Computed values

We ran MACE-MPA-0 (machine-learned potential) on V_Si× (4-fold site) in GeSi₅N₈ (R3̄m) (28-atom cell, μi = μi(pure element)) and found that its formation enthalpy is 8.0 eV. When V_Cu× in Ti₂CuAl (Cmmm) (32-atom cell, μi = μi(pure element)) is calculated with revTPSS (remark: doubtful: it includes the strain energy of another functional's geometry), the formation enthalpy is 2.2 eV. When V_Pt× (next to 6 Ni, 2 Pt and 4 Sb) in Pt₃Ni₃Sb₂ (P4̄m2) (32-atom cell, μi = μi(pure element)) is calculated with PET-MAD-S 1.6 (machine-learned potential), the formation enthalpy is 0.5 eV. We ran PET-OMat-S+D3(BJ) (machine-learned potential) on V_Ti× in LiSrTiH₆ (F4̄3m) (36-atom cell, μi = μi(pure element)) and found that its formation enthalpy is 4.7 eV.